First-principles data

[r²SCAN] diffusion of the pair of substitutional B and a vacancy on Si sites along the (011) twin boundary in MnP-type NiSi (remark: not checked against measurements): point-defect segregation energy from bulk NiSi (negative if exothermic) = -0.44 eV
[r²SCAN] TiSi2 (Fddd, no. 70), freestanding 1.24-nm-thick (010)-oriented thin film, a the smallest lattice constant and c the largest, thickness 18 atomic layers, Si outermost on each face with the cut 0.72 Å above the next Ti layer, ordered one-sided adsorption of 4.9 N atoms per square nanometer on top, conduction parallel to [100] at 300 K (remark: not checked against measurements; partly reconstructed from the ideal cut): conductance per unit width in the ballistic limit = 6.85 G₀/nm, ballistic conductance normalised to cross-sectional area = 0.430 ×10¹⁵ S/m², (G_bal/A)/(G_bal/A)_bulk = 0.642, conductivity relative to bulk at the same constant relaxation time = 0.447, ballistic conductance relative to the clean film along the same crystal direction = 0.742
[PBEsol with a finer k-mesh on r2SCAN+rVV10 geometries] short-circuited metal-ferroelectric-metal capacitor with (001)-oriented Pca21 Hf0.5Zr0.5O2 and RuAl(110) electrodes, 8 cation planes thick, ordered alloy, CsCl-type RuAl strained to fit the film, abrupt single-domain model, polarization counted from cubic fluorite, with 1/2 O removed and 1/2 F added for each outermost cation at its top interface, polarized away from the top interface (remark: not checked against measurements; includes any change in the interface's reconstruction): energy change from the stoichiometric interface (relative to O2 and F2 at 0 K, uncorrected) = 0.29 eV per O replaced
[r²SCAN] monoclinic HfO2 (P21/c, no. 14), defect pair of a C-on-O substitution and a La-on-Hf substitution, charge -1, at a 4-fold site of O, C1 symmetry, atom: the defect's C, with 1 O, 3 Hf and 1 La as neighbours: highest local vibrational mode (LVM) frequency with only this atom allowed to move = 848 cm-1, second-highest vibrational wavenumber from the single-atom partial Hessian (all other atoms frozen) = 604 cm-1, ν̃_E (softest axis, all other atoms fixed) = 529 cm-1
[ωB97X-D3(BJ)] first-order saddle point on the gas-phase ligand-exchange pathway from Sn(C2H5)Cl3 + Zn(C2H5)2 to Sn(C2H5)2Cl2 + Zn(C2H5)Cl, S = 0 pathway: Zn-Cl distance (forming bond) = 2.80 Å, MBO of the forming Zn–Cl bond = 0.17
[PBEsol on rescaled r2SCAN geometries] AlTi2C (P63/mmc, no. 194), one N atom captured by the Ti monovacancy (remark: not checked against measurements; the lone vacancy reconstructs, with one Al atom moved from its own site to a site of Ti): common logarithm of the vacancy content per matrix atom that puts half of the N in N–vacancy complexes at 100 °C = -3.1, common logarithm of the vacancy content per matrix atom that puts half of the N in N–vacancy complexes at 400 °C = -2.2, common logarithm of the vacancy content per matrix atom that puts half of the N in N–vacancy complexes at 800 °C = -1.8
[HSE06 on r2SCAN geometries] AlP:Be (F-43m, N_Be = 3.8×10²⁰ cm⁻³, 1.56% of Al sites), periodically doped with neutral impurities, r2SCAN cell parameters from before doping, excluding SOC (remark: not checked against measurements): number of free holes contributed by each dopant atom = 1, calculated bandgap of the undoped material = 2.286 eV
[CCSD(T)//ωB97X-D3(BJ)] gas-phase formation of PtI2(CO)2 and CH4 from Pt(CH3)I(CO)2 and HI by protonolysis (remark: the same calculation in ωB97M-V missed its lab check on activation energies; its basis overbinds saddles with such heavy atoms, so the barrier is probably too low): enthalpy of activation at 298 K (singlet pathway, from separated reactants) = 87.9 kJ mol⁻¹